| compound | symmetry | functional | net moment [μB/atom] |
|---|---|---|---|
| SrZnMnF7 | C2 | r²SCAN | 0.40 |